Computed values

Calculations on an Al atom (in CH3Al; bonded to C, and to 3 N of the surface) of reacted AlMe3 (split into CH3Al (on N) and 2 × CH3 (on Si)) on beta-Si$_{3}$N$_{4}$ (10$\bar{1}$0) (clean surface) (surface coverage 0.76 nm⁻²) with r2SCAN+rVV10 (remark: other products may be lower) yield an Al–C bond length of 1.93 Å, a min. Al-N bond length (to surface) of 1.84 Å, a longest Al–N bond length to the surface of 2.20 Å and a height above the topmost non-hydrogen atom of the adsorbate-free surface of 1.1 Å.